* dehydrated amorphous SiO₂ surface exposing strained silicon atoms and bearing 1.4 free OH groups per square nanometer, F atom (in F5W; bonded to W; one of 5 alike) of reacted WF6 (split into F5W (on O) and F (on Si)), adsorption density 0.69 nm⁻²: HSE06 ΔSCF on r²SCAN+rVV10 geometries (remark: not checked against measurements; one small patch, and a learned potential made the glass; the surface is metastable, as it has a lower form; other products may be lower; less sure, as electrons probably drifted into a level that the hole pulls down) ΔEB(F 1s) relative to W-bonded F in WF₆ gas -1.36 eV
* monoclinic HfO₂, fluorine–fluorine defect pair (F_O–F_O), charge -2, on the O site with 3 Hf at 2.04 to 2.14 Å, atom: F with 3 Hf at 2.16 to 2.80 Å, 1 F at 2.29 Å and 4 O at 2.43 to 2.74 Å, part of the defect: r²SCAN ΔSCF (remark: such values missed their lab check, which had only other elements) F 1s XPS chemical shift vs. F on the O site (q = +1) -1.74 eV, initial-state term of ΔEB(F 1s) (reference: F on the O site, defect charge +1) -1.55 eV, final-state contribution to the F 1s core-level shift relative to F on the O site in charge state +1 -0.19 eV